Computed values

Calculations on GeSiO4 (P21) (+1.6% uniaxial strain along [001]) with GGA-PBEsol yield an effective mass of electrons of 0.57 mₑ. Calculations on orthorhombic Zr2SnBaO6 (Pmm2) with PW91 yield an effective mass of electrons of 0.74 mₑ. Calculations on demicheleite-(Br) (BiSBr) (+2% biaxial strain in the (010) plane) with r2SCAN+D4 yield an effective mass of electrons of 0.42 mₑ. Calculations on rhombohedral SnLi8O6 (R-3) (+2% biaxial strain in the (10-10) plane) with GGA-PBEsol yield an effective mass of electrons of 0.58 mₑ. With PBEsol+U, we obtain for trigonal Zn2BeSSe2 (P3m1) an effective mass of electrons of 0.16 mₑ. Calculations on monoclinic ordered Ge0.5Si2.5N4 (Pm) (+1.5% biaxial strain in the (001) plane, other dimensions held) with GGA-PBE yield an effective mass of electrons of 0.44 mₑ. Calculations on orthorhombic AuAgLi3Cl5 (Imm2) with PBE+D3(BJ) yield an effective mass of electrons of 0.57 mₑ. With GGA-PBE, we obtain for orthorhombic ordered In0.5Ga0.5S (I222) (remark: doubtful: the gap is so narrow that the bands may be inverted) an effective mass of electrons of 0.36 mₑ. With GGA-PBEsol, we obtain for HfTi3O8 (C222) an effective mass of electrons of 0.66 mₑ. Calculations on orthorhombic K3B2Ta2NbO12 (Amm2) with r²SCAN yield an effective mass of electrons of 0.65 mₑ. With GGA-PBE, we obtain for rhombohedral Ga2PCl (R3m) an effective mass of electrons of 0.25 mₑ. Calculations on monoclinic ordered Ga0.25Al0.75N (Cc) with GGA-PBEsol (remark: doubtful) yield an effective mass of electrons of 0.38 mₑ. With vdW-DF, we obtain for orthorhombic Ta2LiAgO6 (Cmmm) (at 2 GPa) an effective mass of electrons of 0.43 mₑ. Calculations on ScGe2SbS5 (P3m1) with GLLB-SC (remark: doubtful) yield an effective mass of electrons of 0.78 mₑ. With GFN1-xTB (tight binding), we obtain for monoclinic Mo3WS6Se2 (Cm) (remark: doubtful: it relaxed to a cell whose proportions differ from the given one's by over 8%) an effective mass of electrons of 0.89 mₑ. Calculations on cubic SrI2 (Fm-3m) (+3% biaxial strain in the (001) plane, other dimensions held) with r²SCAN (remark: doubtful) yield an effective mass of electrons of 0.54 mₑ.